When a C atom (in C9H9O3Ru; bonded to O and Ru) of the adsorbed product of the step Ru(dmbd)(CO)3 → C9H9O3Ru* + H* (Ru(dmbd)(CO)3 dissociates at a C-H bond of one of the diene's methyls; dmbd = 2,3-dimethylbutadiene) on Ru(0001)-p(2×2)-O (θ = 1/4, hcp sites) (surface coverage 0.99 nm⁻²) is calculated with r²SCAN ΔSCF on r²SCAN+rVV10 geometries (remark: not checked against measurements; the product may have lower forms), the C 1s CLS with the bare-surface work function added, vs. gaseous Ru(dmbd)(CO)3 (C site bonded to O and Ru) is -1.04 eV, the initial-state part of the C 1s shift (relative to C bonded to O and Ru in gaseous Ru(dmbd)(CO)3, after adding the adsorbate-free surface's work function) is 1.30 eV and the final-state (screening) part of the C 1s shift (relative to C bonded to O and Ru in gaseous Ru(dmbd)(CO)3, after adding the adsorbate-free surface's work function) is -2.34 eV.

When the etch step *OH + *OH → *O + H2O(g) (H2O forming from OH and a neighbouring OH; once the site has reacted with 2 HBr) on clean monoclinic HfO2(001) surface (in-plane supercell area: 1.06 nm2) is calculated with r²SCAN+rVV10 (remark: not checked against measurements; the initial surface may have a lower form; the surface is metastable, as it has a lower form), the reaction barrier is 1.39 eV and the overall energy barrier, desorption included (largest energy rise from any state to any later state) is 1.90 eV.

We ran RPBE on Th at the Σ9 (221)[1-10] symmetric tilt grain boundary in fcc Ir (one solute atom per 0.89 nm²) (remark: only its sign in r2SCAN was checked against measurements) and found that its Rice-Wang strengthening energy per solute atom (positive = strengthening, negative = embrittling), solute left at its as-cleaved site is -1.67 eV.

We ran r²SCAN+rVV10//rev-vdW-DF2 on *CO2 → *CO + *O on Mo(110) predosed with oxygen to 6.2 atoms nm⁻² (periodic surface cell of 1.12 square nanometres) (remark: the same calculation in rev-vdW-DF2 missed its lab check on clean surfaces' barriers; the layer rearranges into a higher form than its reference, and a lower one may exist) and found that its reaction barrier measured from the adsorbed reactant is 0.30 eV, its reverse activation barrier from the separately adsorbed products is 1.87 eV and its transition-state energy relative to that on the clean surface, both referenced to the gas phase is 0.63 eV.

We ran RPBE//rev-vdW-DF2 on atomic H adsorbed on Si-terminated CoSi2(111) precovered with 2.0 Co(Cp) per nm² (1.49 nm² cell) (remark: the same calculation in rev-vdW-DF2 missed its lab check on clean surfaces) and found that its H2(g)-referenced formation energy is -0.13 eV.

We ran rev-vdW-DF2 on single Ru atom on freestanding pristine monolayer TaS2 in the 1H phase (remark: the same calculation in r2SCAN+rVV10 missed its lab check) and found that its binding strength at the deepest site, measured from the isolated atom (positive if bound) is 6.06 eV, its ETS (through-sheet penetration, free atom = 0) is -3.18 eV, its energy at the most stable site relative to bulk Ru is 1.11 eV and its relative energy of the pass-through transition state (zero: Ru atom in its bulk) is 3.98 eV.

When the 13 O atoms (those within 4 Å of the defect) at interstitial H (charge -1; as H on metal; nearest metals Zn at 1.7 Å, Zn at 1.8 Å, In at 2.4 Å, In at 3.2 Å and Ga at 3.2 Å) in a-In–Ga–Zn–O with cation ratio In:Ga:Zn = 4:2:3 is calculated with r2SCAN (remark: not checked against measurements; a learned potential made the glass; usually not the lowest form at this charge; includes a lasting rearrangement of the glass; without the cell's charged background, about 0.2 eV higher per unit of positive charge), the mean initial-state ΔEB(O 1s) relative to the same atoms with no defect is -0.09 eV.

We ran r²SCAN-D4//ωB97X-D3(BJ) on gaseous CoF(CO)3 (name: tricarbonylfluorocobalt) (remark: not checked against measurements; a ground state's spin is unsure) and found that its vertical ionisation energy (VIE) is 9.18 eV, its IE_ad is 8.90 eV and its AEA is 2.14 eV.

We ran r²SCAN+rVV10 + transition-state theory with a kT/h prefactor on a regular Zn-O bond near the interface of amorphous HfO2 on amorphous InGaZnO4 (0.4 Å into the amorphous HfO2 from interface 1, total charge 0, reaction: Zn-O + H2 → Zn-H + H-O) (remark: one path at one site in one model; the reactants have a lower arrangement; not checked against measurements) and found that its lg(kf/s⁻¹), ZPE-corrected, at 125 °C is 4.6 and its lg(kf/s⁻¹), ZPE-corrected, at 400 °C is 8.3.

We ran ωB97M-V//r²SCAN+rVV10 on the reaction Cd* + 2 F* + HCl(g) → Cd vacancy + CdFCl(g) + HF(g) at a top Cd atom (originally bonded to 7 F) on CdF2(111) slab (in-plane supercell area: 1.50 nm2) (remark: r2SCAN+rVV10 missed its lab check on which materials etch) and found that its overall ΔE per removed atom is 3.84 eV.

We ran PBEsol on the P_i defect in c-BAs (in the most stable geometry along its diffusion pathway) (remark: not checked against measurements) and found that its lowest principal elastic dipole moment at charge -1 and EF = Ev (positive sign: defect expands the lattice) is 10.2 eV, its second-largest principal value of the elastic dipole tensor Pij at q = -1 with the Fermi level at the valence band edge (positive sign for expansion) is 12.6 eV and its most positive principal value of the elastic dipole tensor for charge state -1, Fermi level pinned at the VBM (positive for an expansive defect) is 32.6 eV.

When gaseous MoO(acac)2 (name: bis(acetylacetonato)oxomolybdenum) is calculated with ωB97M-V//ωB97X-D3(BJ), the ground state multiplicity M is 1.

When one Cl2 molecule in organosilicate glass (SiCOH) with two methyl groups to three Si (modelled as Si27C18O45H54) (at one cell's bottleneck, centred 1.96 Å from the nearest atom of the undisturbed glass, closest contact Cl to H 2.62 Å) is calculated with PBE0-D3(BJ) on r²SCAN+rVV10 geometries (remark: not checked against measurements; the glass is a bond-switching model; for the intact gas, which may also react with the glass; a lower path may be missing), the overall permeation barrier along the optimal minimum-energy path (MEP) through the glass, referenced to the isolated gas species is 0.17 eV and the overall diffusion barrier along the optimal minimum-energy path (MEP) through the glass, referenced to the lowest-energy site is 0.58 eV.

When gaseous AuCl(NH3) (name: amminechlorogold) is calculated with ωB97M-V//ωB97X-D3(BJ), the chlorine 3p content of the orbital vacated by vertical electron removal is 75 %, the gold 5d content of the orbital vacated by vertical electron removal is 23 % and the hole-orbital RMS radius (vertical ionisation) is 1.6 Å.

We ran HISS on a regular Si-Ge bond near the interface of SiO2 on Ge(001) (0.2 Å into the amorphous SiO2 from interface 2, total charge 0, reaction: Si-Ge + H2 → Si-H + H-Ge) (remark: one path at one site in one model; not checked against measurements) and found that its reverse energy barrier is 1.52 eV.

We ran r2SCAN on a Ga atom (bonded to 4 O at 1.85 to 1.90 Å) (the lower in coupling of 2 such) in a-In–Ga–Zn–O with cation ratio In:Ga:Zn = 2:2:1 (undefected host, quenched structure no. 7) (remark: such values missed their lab check; a learned potential made the glass) and found that its nuclear quadrupole coupling constant C_Q of ⁷¹Ga is 11.0 MHz and its EFG tensor asymmetry is 0.69.

When the BBB_ads → B2_ads + B_ads step on the Ru/Si-terminated surface of CsCl-type RuSi(110) is calculated with harmonic transition-state theory on RPBE//rev-vdW-DF2 (remark: the saddle has no imaginary mode on a rigid slab; the surface itself rearranges), the 300 °C reverse rate constant per site at unit coverages, log10(k/s⁻¹) is 8.6.

We ran r2SCAN on a Ga atom (bonded to 4 O; 3.03 Å from the defect) at an O vacancy holding two H (charge 0; as two H on metals; the missing O was bonded to 2 In and 1 Ga; nearest metals Ga at 1.8 Å, In at 2.3 Å, In at 2.4 Å, Ga at 3.2 Å and Ga at 3.4 Å) in InGaZnO4 in a low-density amorphous state at 5.24 g/cm³ (remark: such values missed their lab check; a learned potential made the glass) and found that its nuclear quadrupole coupling constant C_Q of ⁷¹Ga is -17.7 MHz and its EFG tensor asymmetry is 0.27.

We ran PBEsol + Boltzmann transport with a constant relaxation time on LaPtGa [No. 62] (r2SCAN-optimized geometry with lattice parameters b < a < c) (remark: the same calculation in r2SCAN missed its lab check on Hall coefficients for a constant mean free path; the mean Hall coefficient's sign depends on the scattering that is assumed) and found that its ordinary low-field Hall coefficient RH for B ∥ a at 295 K (negative for electrons) is 2.59 ×10⁻¹⁰ m³/C, its ordinary Hall coefficient for B ∥ b and ωcτ ≪ 1 at 295 K (RH < 0 for electrons) is -1.55 ×10⁻¹⁰ m³/C, its normal Hall coefficient at 295 K in a weak magnetic field parallel to c (negative for n-type conduction) is 3.60 ×10⁻¹⁰ m³/C and its direction-averaged ordinary low-field Hall coefficient RH at 295 K (negative for electrons) is 1.55 ×10⁻¹⁰ m³/C.

When an H atom (neighbours Zn at 1.63 Å (which has 3 O), Ga at 1.80 Å (4 O); nearest O at 2.51 and 2.52 Å) at interstitial H (charge -1; as H on metal; nearest metals Zn at 1.6 Å, Ga at 1.8 Å, Zn at 2.8 Å, Zn at 2.9 Å and Ga at 2.9 Å) in a-In–Ga–Zn–O with cation ratio In:Ga:Zn = 1:3:2 is calculated with LAK on r²SCAN geometries (remark: such values missed their lab check, which had only other elements; a learned potential made the glass; usually not the lowest form at this charge), the nuclear quadrupole coupling constant C_Q of ²H is 0.068 MHz and the EFG tensor asymmetry is 0.32.

We ran r²SCAN+rVV10 on non-polar orthorhombic (Pbcn) HfO2 with Sc on 12.5% of the cation sites and Ta on 12.5% of the cation sites (stress-free, one quasi-random Hf24Sc4Ta4O64 cell) and found that its effective coordination of Sc atoms is 5.8, its average bond distance of Sc to its bonded neighbors is 2.104 Å, its effective coordination of Hf atoms is 5.8, its average bond distance of Hf to its bonded neighbors is 2.077 Å, its effective coordination of Ta atoms is 5.7 and its average bond distance of Ta to its bonded neighbors is 1.983 Å.

We ran ωB97M-V//r²SCAN+rVV10 on the reaction Ru(EtCp)* + H2 → RuH* + EtCpH on methylated amorphous SiO2 (a model of SiOCH), with 2.8 Si-CH3 and 1.4 OH per nm², carrying the product of O-H* + Ru(EtCp)2 → O-Ru(EtCp)* + EtCpH (1.45 nm² periodic slab model) (remark: not checked against measurements; a lower path may exist; a spin crossing wasn't calculated; one patch of a glass that a learned potential made; the precursor's own reaction is doubtful; the slab may have a lower form) and found that its ETS − EIS, with the adsorbed state as initial state (IS) is 2.09 eV and its ΔE‡ relative to the separated reactants is 1.60 eV.

We ran r²SCAN+rVV10 on the reaction O-H* + HfCl4 → O-HfCl3* + HCl at a full inhibitor layer of (dimethylamino)trimethylsilane (bound by SiMe3(NMe2) + H* → SiC3H9* + C2H7N; 2.8 per nm²), less one molecule per cell, on OH-covered Cu2O(100) (5.6 bridging OH per nm²), a model for native Cu oxide (1.43 nm² periodic slab model) and found that its reacting H–Cl bond distance at the saddle point is 1.36 Å, its reacting Hf–O bond distance at the saddle point is 2.02 Å, its reacting O–H bond distance at the saddle point is 1.63 Å and its reacting Hf–Cl bond distance at the saddle point is 2.71 Å.

When wurtzite Al0.67Sc0.33N with Zn on 6.25% of the cation sites and compensating vacancies on 2.08% of the N sites (zero stress, single Al29Sc16Zn3N47 SQS, monodomain state) is calculated with HSE06 (remark: the same calculation in r2SCAN+rVV10 missed its lab check), the piezoelectric charge coefficient (d33) is 23.6 pm/V, the piezoelectric charge coefficient (d31) is -8.4 pm/V, the piezoelectric charge coefficient (d15) is -2.7 pm/V and the thin-film piezoelectric coefficient d33,f along c, substrate-clamped is 12.88 pm/V.

When P42/nmc-phase HfO2 whose cation sites are 6.25% Gd and whose O sites are 1.56% vacant, the vacancies compensating the dopant (polar-phase (001) in-plane lattice, ε∥ = +1%, this phase in its lowest-energy epitaxial orientation, single quasirandom Hf30Gd2O63 supercell) is calculated with r2SCAN (remark: the same calculation in r2SCAN+rVV10 missed its lab check; the tetragonal cell is distorted, and is tetragonal only on average), the one third of the trace of the static dielectric tensor at fixed strain is 17.3, the static relative permittivity perpendicular to the film plane, strain held fixed, 4-fold axis lying in the plane is 19.6, the smallest principal static relative permittivity, strain-clamped is 13.5, the intermediate principal low-frequency dielectric constant at constant strain, ionic plus electronic is 18.1 and the largest principal static relative permittivity ε^S is 20.2.

When the jump of one host Mo atom into a neighboring Mo vacancy in Mo5Si3 [I4/mcm] (3.02 Å jump with fractional vector 0.28, 0.08, 0.25, from the 16k Mo site to the 4b Mo site) is calculated with RPBE (remark: not checked against measurements), the migration energy Em is 3.52 eV and the reverse migration barrier is 2.79 eV.

We ran HSE06 ΔSCF on r²SCAN+rVV10 geometries on an O atom (in C5H9O2; bonded to H and C; donating an H bond to O) of reacted acetylacetone (enol) (turned into C5H9O2 (with H from the slab, on Si)) on H-terminated Si(110) (one H per top-layer Si atom) (surface coverage 0.80 nm⁻²) (remark: not checked against measurements; other products may be lower) and found that its core-level O 1s binding-energy shift (relative to O bonded to H and C in gaseous Hacac) is -0.94 eV.

We ran r²SCAN on r²SCAN+rVV10 geometries on a surface Co atom (bonded to 9 Co, and to C of the adsorbate; level with the adsorbate-free surface's top heavy atom) beside reacted PhSH (split into C6H5S (on Co) and H (on Co)) on bare Co(0001) (coverage 1.19 per nm²) (remark: other products may be lower) and found that its ground-state q_Bader(Co) is 0.20 e, its net Bader charge of the core-ionized cobalt atom, core-hole charge included is 0.06 e, its Co local magnetic moment (spin part, ground state) is 1.73 μB and its spin moment on the cobalt atom in the core-hole final state is 0.34 μB.

We ran r2SCAN on an In atom (neighbours O at 2.05, 2.15, 2.17, 2.21 and 2.21 Å; nearest metal Ga at 2.96 Å; 4.2 Å from the defect) at an O vacancy (charge +1; the missing O was bonded to 2 In and 1 Ga; nearest metals In at 2.0 Å, In at 3.0 Å, Ga at 3.1 Å, Ga at 3.2 Å and Ga at 3.3 Å) in amorphous ternary oxide containing indium and gallium in a mole ratio of 1 to 1 (remark: not checked against measurements; a learned potential made the glass; this method's Ga and In couplings were 30 to 70% too small in two measured radicals; the isotropic part lacks core polarization; this form is never the stable one in HSE06) and found that its ¹¹⁵In isotropic hyperfine coupling constant is 66.5 MHz, its ¹¹⁵In hyperfine coupling tensor principal component (smallest in magnitude) is 65.0 MHz, its ¹¹⁵In hyperfine interaction along the principal axis of second-strongest coupling is 65.1 MHz and its principal ¹¹⁵In hyperfine coupling constant of greatest magnitude is 69.5 MHz.

When wurtzite-structure GaN with 33.3% of its cation sites occupied by Y ((0001) film, +3% biaxial strain, Ga32Y16N48 SQS cell, homogeneous polarization switching via the h-BN-like structure) is calculated with r²SCAN+rVV10 (remark: this method missed its lab check; real films switch at far lower fields), the Ec,int from the path's maximum slope, forward direction is 21.2 MV/cm and the Ec,int from the path's maximum slope, backward direction is 21.3 MV/cm.

We ran PBE0-D3(BJ) on r²SCAN+rVV10 geometries on one H2O molecule in a-C:H network whose H atomic fraction is 36% (represented by C96H54) (at the minimum-energy site of one simulation cell, centre 2.38 Å from the closest atom of the guest-free glass, closest contact H···H = 2.19 Å) (remark: not checked against measurements; the glass is a bond-switching model; for the intact gas, which may also react with the glass) and found that its E(host + dissolved gas) − E(host) − E(free gas) is -0.47 eV.

When I atom elimination from ReI5 upon gas-phase electron capture to leave the ReI4⁻ anion is calculated with ωB97M-V//ωB97X-D3(BJ) (remark: not checked against measurements; far from the other functionals), the 0 K thermochemical threshold energy is -2.47 eV.